Simulation summary

amorphous Si3N4 with 4.3 NH2 and 4.3 NH per nm², reaction N-H* + MoCp2H2 → N-MoH2(C5H5)* + CpH (MoCp2H2 = bis(cyclopentadienyl)dihydridomolybdenum) at a full inhibitor layer of acetic acid (bound by AcOH + NH2* → C2H3O2* + NH3; 4.3 per nm²), 1.16 nm² cell / HSE06-D3(BJ)//r2SCAN+rVV10 (remark: not checked against measurements; its edge-sharing tetrahedra may be unusually reactive; one patch of a glass that a learned potential made; other bonds change too; the slab has a lower form) / E(adsorbed products) − E(separated reactants) 1.34 eV / net reaction energy with reactants and products at infinite separation 2.28 eV
rutile SnO₂(110) with 4.7 nm⁻² terminal OH and 4.7 nm⁻² bridging OH, reaction O-H* + Ru(EtCp)2 → O-Ru(EtCp)* + EtCpH (Ru(EtCp)2 = bis(ethylcyclopentadienyl)ruthenium) at a full inhibitor layer of (dimethylamino)trimethylsilane (bound by SiMe3(NMe2) + H* → SiC3H9* + C2H7N; 2.3 per nm²), less one molecule per cell,, 1.29 nm² supercell / rev-vdW-DF2//r2SCAN+rVV10 (remark: not checked against measurements; sensitive to the slab's thickness) / E(adsorbed products) − E(separated reactants) 0.49 eV / net reaction energy with reactants and products at infinite separation 2.00 eV